With PET-OMAD-S+D3(BJ) (machine-learned potential), we obtain for In<sub>2</sub>Al<sub>3</sub>PAs<sub>4</sub> (Imm2, no. 44) a G<sub>VRH</sub> of 30.63 GPa and an E<sub>VRH</sub> of 80.07 GPa. With MACE-MPA-0 (machine-learned potential), we obtain for FeNi<sub>4</sub> (C2/m, no. 12) a G<sub>VRH</sub> of 89.55 GPa and an E<sub>VRH</sub> of 233.2 GPa. Calculations on In<sub>4</sub>Se<sub>3</sub>S (Pm, no. 6) with MACE-MPA-0+D3(BJ) (machine-learned potential) yield a G<sub>VRH</sub> of 15.05 GPa, an E<sub>VRH</sub> of 38.01 GPa and a ν<sub>VRH</sub> of 0.263. With PBE, we obtain for Y<sub>2</sub>LuScO<sub>6</sub> (R3, no. 146) a G<sub>VRH</sub> of 69.99 GPa, an E<sub>VRH</sub> of 181.2 GPa, a maximum phonon frequency at Γ (simulation cell) of 602.6 1/cm, an excess enthalpy over a mechanical mixture of R3c YLuO<sub>3</sub> and R3c YScO<sub>3</sub> of 5.423 meV atom⁻¹, a ν<sub>VRH</sub> of 0.295 and a polycrystalline longitudinal sound velocity of 6.325 km/s. Calculations on Cd3MgZn2S4Se2 (P3m1) with SevenNet-0 (machine-learned potential) yield a G<sub>VRH</sub> of 16.59 GPa, an E<sub>VRH</sub> of 45.04 GPa, an elastic stiffness c11 of 75.76 GPa, an elastic stiffness c12 of 43.15 GPa, an elastic stiffness c13 of 36.08 GPa and an elastic stiffness c33 of 91.92 GPa. Calculations on YNbO4 (P21) with MACE-MPA-0 (machine-learned potential) yield a G<sub>VRH</sub> of 63.26 GPa and an E<sub>VRH</sub> of 163.1 GPa. Calculations on InGaSSe (R3m, no. 160) with PET-OMAD-S+D3(BJ) (machine-learned potential) yield a G<sub>VRH</sub> of 17.70 GPa, an E<sub>VRH</sub> of 45.25 GPa, an elastic stiffness c11 of 87.14 GPa, an elastic stiffness c12 of 29.33 GPa, an elastic stiffness c13 of 16.93 GPa and an elastic stiffness c33 of 37.12 GPa. Calculations on Bi5SbSe4Te5 (P3m1) with PBE+D3(BJ) yield a G<sub>VRH</sub> of 24.17 GPa, an E<sub>VRH</sub> of 60.13 GPa, an elastic stiffness c11 of 81.02 GPa and an elastic stiffness c12 of 21.35 GPa.